Calculated properties

We ran r2SCAN on Cu2O, doped with 10^18 cm⁻³ Na, grown at 1100 °C with anion share 1 and found that its acceptor ionization energy EA is 0.145 eV.